Simulation summary

optB86b-vdW predicts that Al<sub>7</sub>Ge<sub>9</sub>Te<sub>8</sub> (R3m) has a density of 4.52 g/cm3, an E<sub>compound</sub> − E<sub>competing</sub> phases of 41 meV per atom and a DOS(E<sub>F</sub>) of 0.13 per eV per atom.
Experimentally, ScAl3 (Pm-3m) has a density of 3.032 g/cm³ (X-ray density). DFT (r2SCAN) predicts that L12 ScAl3 (Pm-3m) has a density of 3.06 g/cm3, an E<sub>compound</sub> − E<sub>competing</sub> phases of -83 meV per atom, a cohesive energy of 4.18 eV per atom and a DOS(E<sub>F</sub>) of 0.30 per eV per atom.
optB86b-vdW gives Ba<sub>2</sub>I<sub>2</sub>Pt (R-3m) a density of 5.76 g/cm3 and an E<sub>compound</sub> − E<sub>competing</sub> phases of 166 meV per atom.
DFT (r2SCAN) gives B<sub>3</sub>NbV (Cmcm) a density of 6.38 g/cm3, an E<sub>compound</sub> − E<sub>competing</sub> phases of 11 meV per atom, a cohesive energy of 6.76 eV per atom and a DOS(E<sub>F</sub>) of 0.36 per eV per atom.
r2SCAN+rVV10 gives K2MgCl4 (Fd-3m) a density of 1.96 g/cm3, an E<sub>compound</sub> − E<sub>competing</sub> phases of 78 meV per atom and a cohesive energy of 3.49 eV per atom.
DFT (r2SCAN) gives B<sub>8</sub>Hf<sub>5</sub>PbSn (P3m1) a density of 11.37 g/cm3, a cohesive energy of 6.68 eV per atom and a DOS(E<sub>F</sub>) of 0.182 per eV per atom.
DFT (r2SCAN) predicts that Al<sub>2</sub>N<sub>3</sub>Ti<sub>4</sub> (P-3m1) has a density of 4.44 g/cm3, an E<sub>compound</sub> − E<sub>competing</sub> phases of 60 meV per atom, a cohesive energy of 5.90 eV per atom and a DOS(E<sub>F</sub>) of 0.40 per eV per atom.
DFT (r2SCAN) gives B<sub>3</sub>Hf<sub>2</sub>Pb (P-6m2) a density of 11.82 g/cm3, an E<sub>compound</sub> − E<sub>competing</sub> phases of 60 meV per atom, a cohesive energy of 6.46 eV per atom and a DOS(E<sub>F</sub>) of 0.29 per eV per atom.
DFT (r2SCAN) predicts that Ti4ReN5 (I4/m) has a density of 7.78 g/cm3, an E<sub>compound</sub> − E<sub>competing</sub> phases of 163 meV per atom, a cohesive energy of 6.46 eV per atom and a DOS(E<sub>F</sub>) of 0.46 per eV per atom.
DFT (r2SCAN) gives CuO<sub>8</sub>P<sub>2</sub>Sb (C2/m) a density of 3.71 g/cm3, an E<sub>compound</sub> − E<sub>competing</sub> phases of 62 meV per atom and a cohesive energy of 4.83 eV per atom.
DFT (r2SCAN) gives S<sub>5</sub>Sc<sub>8</sub>Si<sub>4</sub> (C2/m) a density of 2.93 g/cm3, a cohesive energy of 5.28 eV per atom and a DOS(E<sub>F</sub>) of 0.546 per eV per atom.
DFT (r2SCAN) predicts that CsLa3Ni8Ge6As2 (P4/mmm) has a density of 7.05 g/cm3, an E<sub>compound</sub> − E<sub>competing</sub> phases of 68 meV per atom, a cohesive energy of 4.57 eV per atom and a DOS(E<sub>F</sub>) of 0.67 per eV per atom.
DFT (r2SCAN) gives Cu<sub>3</sub>Ge (copper germanide) (Cmcm) a density of 8.83 g/cm3, an E<sub>compound</sub> − E<sub>competing</sub> phases of 17 meV per atom, a cohesive energy of 3.87 eV per atom and a DOS(E<sub>F</sub>) of 0.26 per eV per atom.
DFT (r2SCAN) predicts that Gd<sub>2</sub>O<sub>15</sub>W<sub>4</sub> (P2<sub>1</sub>/c) has a density of 6.24 g/cm3, an E<sub>compound</sub> − E<sub>competing</sub> phases of 24 meV per atom and a cohesive energy of 6.64 eV per atom.
Measurements on ZnS (α, P63mc) find a density of 3.98 g/cm³ (300 K). rev-vdW-DF2 predicts that ZnS (zinc sulphide) (Pnma) has a density of 3.88 g/cm3 and an E<sub>compound</sub> − E<sub>competing</sub> phases of 124 meV per atom.
DFT (r2SCAN) predicts that AlFe<sub>4</sub>Si<sub>3</sub> (P4/mmm) has a density of 6.69 g/cm3, an E<sub>compound</sub> − E<sub>competing</sub> phases of 1 meV per atom, a cohesive energy of 4.83 eV per atom and a DOS(E<sub>F</sub>) of 0.26 per eV per atom.